First-principles data

| Formula | Space group | System | Functional | Remark | Result |
|---|---|---|---|---|---|
| BaLaO | P4/nmm | Gd replacing La, 1 in 8 | SevenNet-l3i5 (machine-learned potential) | - | substitutional energy 0.0 eV |
| FePtCu | Imm2 | - | LDA | doubtful: it includes the strain energy of another functional's geometry | formation enthalpy -0.1 eV/atom |
| CsLiFeS<sub>2</sub> | Cmme | P replacing S, 1 in 12 | N12 | doubtful: the moment doesn't fit the electron count, so bands are partly filled on this k-mesh | total spin moment per cell 22.69 μB; highest spin moment of any atom 3.175 μB |
| Zr<sub>8</sub>Sn | I4/mmm | (110)-oriented surface, 6.8 Å film | r2SCAN | - | surface energy σ 1.7 J/m^2 |
| V<sub>3</sub>SiC | Pnma | (001)-oriented surface, 5.6 Å film | r2SCAN | - | work function Φ 4.2 eV |
| Ba<sub>3</sub>CaSe<sub>4</sub> | Cmmm | - | HLE17 | - | directional harmonic mean hole mass ⟨1/m<sub>h</sub>*⟩⁻¹ 0.634 m_0 |
| TaMnPt<sub>2</sub> | P4/mmm | neutral vacancy on the Ta sublattice, 32-atom cell, from the pure elements | PBEsol | - | defect formation enthalpy ΔH<sub>f</sub> 2.3 eV |
| Mg14CuBi | P-6m2 | Al substituting for Mg (next to 12 Mg), 2.38% Al | PBEsol | - | near-Fermi-level density of states (DOS, window half-width ≈ 0.4 eV) 0.385 states/eV per atom |
| AlB2-type HfB2 | P6/mmm | Ni substituting for Hf, 1 in 8 | r2SCAN+rVV10 | - | substitutional energy 4.8 eV |
| CsLi<sub>2</sub>H<sub>6</sub>N<sub>3</sub> | Cmcm | P replacing N (5-fold site), 1 in 12 | LAK | doubtful: it includes the strain energy of another functional's geometry | substitutional energy 0.8 eV |
| Ag<sub>2</sub>GeSTe<sub>2</sub> | Cmc2<sub>1</sub> | (100)-oriented surface, 13.0 Å film | HSEsol | - | ionization potential 5.5 eV |
| ScHfRuCo | F-43m | - | PBEsol | - | stiffness matrix element C44 69.06 GPa; Poisson's ratio from the Hill-averaged bulk and shear moduli 0.304; polycrystalline longitudinal sound velocity 5.186 km s⁻¹; aggregate shear-wave velocity V<sub>S</sub> 2.750 km s⁻¹; Debye temperature from elastic constants 366.7 K |